{"formula": "BaSr5Sn2Te8", "sg": "Amm2", "xc": "DFT-HSE06", "energy of mixing from Ba3SnTe4 and Sr3SnTe4 in the Pmm2 structure [meV/atom]": 6.640}